[r²SCAN+rVV10] I4/mmm ZrH2(101) on I-4 ZnAl2Te4(100): smallest cross-interface atomic separation = 2.51 Å, interface dipole potential step ΔV = -1.02 eV